| Crystal | Symmetry | System | Method | Remark | Result |
|---|---|---|---|---|---|
| α-quartz SiO2 | P3221 | Nb on Si's site, net spin 2 μB at charge -1 and 1 μB at charge -2 | DD-r²SCAN | one vibration describes it poorly; such values missed their lab check | Huang Rhys factor (charge -1, from the geometry of charge -2) 84; effective phonon energy (charge -1, along the -1/-2 configuration coordinate) 46 meV; effective phonon energy (charge -2, along the -1/-2 configuration coordinate) 43 meV; emission width at 0 K (hole capture at charge -2) 0.56 eV |
| amorphous InGaZnO4 of low density (5.53 g/cm³) | - | O atom (bonded to 2 In and 2 Zn at 1.91 to 2.27 Å), defect-free, quenched sample 4 | r²SCAN with semicore states | such values missed their lab check; a learned potential made the glass | quadrupole coupling C_Q of ¹⁷O 3.47 MHz |
| a-Al₂O₃ with an OH site density of 7.2 sites/nm² | - | reaction O-[C4H12NSi]* + MoOCl4 → O-MoOCl3* + [C4H12NSi]Cl at a full inhibitor layer of bis(dimethylamino)dimethylsilane (bound by SiMe2(NMe2)2 + H* → SiC4H12N* + C2H7N; 1.8 per nm²), less one molecule per cell,, supercell area 1.11 nm², p_gas = 10 Pa | transition-state theory on r²SCAN+rVV10 | not checked against measurements; an unconfirmed saddle; one patch of a glass that a learned potential made; other bonds change too; the slab has a lower form; with estimated vibrations | log10 of the prefactor of the reaction from the adsorbed state in s⁻¹ (400 °C) 12.6; log10 of the rate constant of the reaction from the adsorbed state in s⁻¹ (400 °C) 8.5 |
| process ZrCl(NH₂)₂(g) + e⁻ → Zr(NH₂)₂(g) + Cl⁺(g) + 2e⁻ | - | - | CCSD(T)//ωB97X-D3(BJ) | not checked against measurements; a ground state's spin is unsure | thermochemical threshold energy at 0 K 18.37 eV |
| gas-phase ligand exchange between In(CH₃)₃ and Zn(C₂H₅)₂ to form In(C₂H₅)(CH₃)₂ and Zn(C₂H₅)(CH₃) | - | - | PBE0-D3(BJ)//ωB97X-D3(BJ) | not checked against measurements | reaction enthalpy at 298 K -4.7 kJ/mol |
| the aqueous cleavage of the Ga-O bond of Ga(OH)2(H2O)-OGa(OH)2(H2O) (a cluster model of Ga2O3) by H2PO4⁻ | - | 3 further explicit waters, etchant at 1 mol/L, an alternative to the lowest path found, a path on which the metal first binds the new group | ωB97M-V/SMD//B3LYP-D4 | this method missed its lab check; the metal has fewer neighbors than in many solids, so may react far more easily than its film; the metal may hold too few waters; ωB97M-V's barriers on metals are below measured ones; forms with a further bridge, which can be much lower, were left out | Gibbs energy barrier at 25 °C (largest rise from the reactants or any minimum reached first) 22.6 kJ/mol |
| adsorbed PF₃ on Ir(111) with preadsorbed P at 5.0 atoms/nm² | - | A = 1.61 nm² | r²SCAN+rVV10//rev-vdW-DF2 | the same calculation in rev-vdW-DF2 missed its lab check on clean surfaces; the surface itself rearranges; the layer rearranges into a higher form than its reference, and a lower one may exist | adsorption energy (negative if bound) -1.88 eV |
| zircon-type hafnium orthosilicate | - | substitutional Mo on the Si site | r²SCAN with HSE06 band edges | - | zero phonon line (hole capture at charge 0) 3.78 eV; relaxation energy (hole capture at charge 0) 1.07 eV; mean phonon energy (hole capture at charge 0) 85 meV; lower bound on the Huang Rhys factor (hole capture at charge 0) 12.6; classical barrier to nonradiative capture (hole capture at charge 0) 1.73 eV; emission width at 300 K (hole capture at charge 0) 0.74 eV |
| ZB gallium(III) arsenide | - | complex of an interstitial H atom and an As-on-Ga antisite defect, lowest-energy structure taken separately for each charge | HSE06 | - | lowest principal value of the elastic dipole (positive if it expands the crystal) (charge -1, Fermi level at the valence band top) 6.0 eV; middle principal value of the elastic dipole (positive if it expands the crystal) (charge -1, Fermi level at the valence band top) 6.0 eV; highest principal value of the elastic dipole (positive if it expands the crystal) (charge -1, Fermi level at the valence band top) 7.2 eV |
| amorphous Ga₂O₃ (a-Ga₂O₃) | - | Ga atom (bonded to 5 O at 1.87 to 2.04 Å), defect-free quenched configuration #4 | LAK on r²SCAN geometries | such values missed their lab check; a learned potential made the glass | quadrupole coupling C_Q of ⁷¹Ga 8.3 MHz |
| N DB with two Si back bonds near the Si₂N₂O/(001) Si interface | - | 4.6 Å into the amorphous Si2N2O from interface 1, total charge 0, reaction: N-H + H′2 → N-H′ + HH′ | r²SCAN+rVV10 | one path at one site in one model; not checked against measurements | energy of the initial state relative to the neutral passivated site alone and H2 in the gas 0.39 eV; energy of the final state relative to the neutral passivated site alone and H2 in the gas 0.39 eV |
| amorphous InGaZnO_x (In/Ga/Zn molar ratio 1/1/2) | - | Zn atom (bonded to 4 O at 1.88 to 1.99 Å), defect-free quenched configuration #6 | HSE06 on r²SCAN geometries | such values missed their lab check; a learned potential made the glass; the sign means little, as η is near 1 | quadrupole coupling C_Q of ⁶⁷Zn -20.4 MHz |
| aqueous-phase reaction of HF plus H₃O⁺ with the titanium silicate model cluster Ti(OH)₃–OSi(OH)₃ that breaks the Ti–O bond | - | microsolvated by 3 additional H2O, c(preassociated etchant) = 1 mol/L, entering ligand first adds to the metal center | ωB97M-V/C-PCM//B3LYP-D4 | this method missed its lab check; the change with temperature is unreliable; the metal has fewer neighbors than in many solids, so may react far more easily than its film; the metal may hold too few waters; ωB97M-V's barriers on metals are below measured ones; forms with a further bridge, which can be much lower, were left out | log10 of the Eyring rate per bond in s⁻¹ (80 °C, 1 mol/L of preassociated etchant) 7.5 |
| YRhIn | P6̄2m, hexagonal | r2SCAN lattice parameters and atomic positions | LAK + Boltzmann transport with a constant mean free path | the same calculation in r2SCAN missed its lab check; so anisotropic that a polycrystal's value can lie far from the mean | apparent carrier density from the size of the mean Hall coefficient at 295 K 3.94 ×10²² cm⁻³; Hall mobility at 295 K per nm of mean free path 0.839 cm²/(V s) |
| Mg-doped polar orthorhombic Hf₀.₅Zr₀.₅O₂ (Pca2₁) with Mg on 3.12% of cation sites and charge-compensating vacancies on 1.56% of O sites | - | (111) epitaxial film, biaxial strain of +1%, alloy modelled by one Zr₁₆Hf₁₅MgO₆₃ SQS, spatially uniform switching by oxygen transit through the metal planes, via Pbcm | PBEsol | not checked against measurements | switching barrier 151.0 meV per formula unit; energy of the reversed state relative to the start, with the dopants left in place -0.4 meV per formula unit; spontaneous polarization (half the charge switched along c) 67.4 μC/cm² |
| interstitial H in a stack of orthorhombic Hf0.5Zr0.5O2 between TiN(111) electrodes | - | 1.8 Å from the electrode's outer plane at interface 2, 6.3×10¹³ per cm² | HSE06 | one site in one model; run without spin | number of Bader electrons that the electrode gains from the defect -0.13; Bader charge of the H atom -0.67 e |
| cyclo[CH(SiCl)CHCHCHCH] adsorbed on Si-terminated C54-TiSi2(111) | - | - | RPBE//rev-vdW-DF2 | the same calculation in rev-vdW-DF2 missed its lab check; some starts fell apart, so it may be short-lived | formation energy (against HCl(g), SiH4(g), CH4(g) and H2(g)) 6.16 eV |
| β-silicon nitride | - | native N interstitial, overall spin moment 1 μB when the defect charge is 0, 0 μB when it is -1, metastable arrangement when it is 0 | r2SCAN | such barriers missed their lab check, and real ones can be far lower | classical capture barrier from the configuration-coordinate curves (electron capture at charge 0) 1.21 eV |
| interstitial oxygen in amorphous indium gallium oxide (In:Ga = 2:1) | - | at a site where it rests at charge 0 as a peroxide ion, with O bonded to Ga at 2.02 Å, Ga at 2.02 Å, In at 2.30 Å, and O bonded to In at 2.20 Å, In at 2.21 Å | HISS | a learned potential made the glass; not checked against measurements, and a related check on crystals missed; a single hole may be bound too weakly; one site in one model | effective correlation energy U -1.11 eV |
| OH⁻-induced splitting of Ge(SiH₃)F₂-SiH₃ (SiGe model cluster) at its Ge–Si bond under aqueous conditions | - | 3 additional explicit water molecules, 1 M etchant, associative mechanism | PBE0-D3(BJ)/SMD//B3LYP-D4 | this method missed its lab check; no saddle was found, so a constrained structure stands in for it | Gibbs energy of the first transition state relative to the separated reactants (Ge-O forms, 25 °C) 34.7 kJ/mol |
| YMgZn | P6̄2m, hexagonal | r2SCAN lattice parameters and atomic positions | PBEsol + Boltzmann transport with a constant mean free path | not checked against measurements | transverse orbital magnetoresistance Δρ/ρ (averaged over three axes, with field times mean free path at 100 T nm) 2.7 %; transverse orbital magnetoresistance Δρ/ρ (averaged over three axes, with field times mean free path at 1000 T nm) 57 %; longitudinal orbital magnetoresistance Δρ/ρ (averaged over three axes, with field times mean free path at 100 T nm) 1.4 %; longitudinal orbital magnetoresistance Δρ/ρ (averaged over three axes, with field times mean free path at 1000 T nm) 27 % |
| gas-phase dissociative electron attachment e⁻ + InH3(SMe2) → InH2(SMe2)⁻ + H | - | - | B2GP-PLYP-D3(BJ)//ωB97X-D3(BJ) | not checked against measurements | thermochemical threshold energy at 0 K 2.01 eV |
| perovskite phase of BaZrO₃ | - | (110) film at +2% biaxial strain, space group Ibam, pseudocubic axes a ≤ b | LDA | not checked against measurements | lattice constant a 4.156 Å; lattice constant b 4.156 Å; lattice constant c 4.229 Å; volume per formula unit 72.98 Å³; mean bond angle at the anions that join octahedra 172.0 degrees; largest deviation of a cell angle from 90° 2.0 degrees |
| molybdenum phosphide | P6̄m2, hexagonal | suspended 0.59 nm diameter [0001]-oriented nanowire, modeled as a periodic Mo₃P₃ cell of 6 atoms | r2SCAN | not checked against measurements | excess energy over the bulk crystal (0 K) 1.140 eV/atom; excess energy per nominal surface area (0 K) 1.86 J/m² |
| dimerized Si(100)-(2×1) surface saturated with one H atom per dimer atom | - | B2H6 adsorbed, supercell area 1.18 nm², p_gas = 10 Pa | transition-state theory on ωB97M-V//r²SCAN+rVV10 | not checked against measurements | log10 of the equilibrium fractional coverage by the intact molecule, ignoring reactions (250 °C) -8.3 |
| gas-phase reaction Rh(EtCp)(CO)2 → Rh(CO)2 + EtCp | - | - | PBE0-D3(BJ) | not checked against measurements | reaction enthalpy at 298 K 357.4 kJ/mol; reaction entropy at 298 K and 1 bar 207 J/(mol K) |
| gas-phase dissociative electron attachment e⁻ + Mo(EtCp)2H2 → Mo(EtCp)H2⁻ + EtCp | - | - | ωB97M-V//ωB97X-D3(BJ) | not checked against measurements; the double hybrid and the other functionals disagree; a ground state's spin is unsure | thermochemical threshold energy at 0 K 3.84 eV |
| Ir2Si-terminated MnP-type IrSi(101) / 7 atomic planes of N-terminated rock-salt TiN(111) / Ir2Si-terminated MnP-type IrSi(101) junction | - | bottom-to-top order, 4:14:4 commensurate interface supercell (surface cells per layer), max. strain 1.5%, layer-to-layer twist of close-packed rows 9°, then 9°, top and bottom electrodes aligned | RPBE | the same calculation in r2SCAN missed its lab check; an idealized interface | work of adhesion (between the lower IrSi and the TiN) 1.30 J/m²; work of adhesion (between the TiN and the upper IrSi) 1.27 J/m² |
| process GeHFCl₂(g) + e⁻ → GeHFCl(g) + Cl⁺(g) + 2e⁻ | - | - | r²SCAN-D4//ωB97X-D3(BJ) | not checked against measurements | thermochemical threshold energy at 0 K 17.00 eV |
| rhodium adatom on the B20 RhSi(100) face terminated by both rhodium and silicon | - | unreconstructed surface, lowest-energy termination | RPBE | not checked against measurements | effective formation energy (against the bulk, stoichiometric crystal at 300 °C) 1.00 eV |
| SiH₃CH₂CHCH₂* → CH₂CHCH₂* + SiH₃* on Si-terminated IrSi(011) (b < a < c) | - | - | rev-vdW-DF2 | this method missed its lab check; a pose with a barely broken bond is lower; it probably has a faster way to split | activation barrier from the adsorbed reactant 1.28 eV |
| gas-phase ligand exchange between SiH₂Cl₂ and AlCl₃ to form SiHCl₃ and AlHCl₂ | - | - | ωB97X-D3(BJ) | - | activation entropy at 298 K and 1 bar (from separated reactants, singlet path) -169.4 J/(mol K); zero-point contribution to the activation enthalpy (from separated reactants, singlet path) 2.8 kJ/mol |